With rev-vdW-DF2, we obtain for V6Pd2CuAu in Amm2 a density of states within about 0.2 eV of the Fermi energy of 0.858 states/eV per atom. With DFT (PBEsol), we obtain for Ag2GeSe2Te in Imm2 a density of states within about 0.2 eV of the Fermi energy of 0.099 states/eV per atom, a G_H of 14.37 GPa, an E_VRH of 39.58 GPa, a ν_H of 0.377, a longitudinal sound speed in the polycrystalline material of 3.502 km/s and a transverse acoustic velocity v_T in polycrystalline form of 1.555 km/s.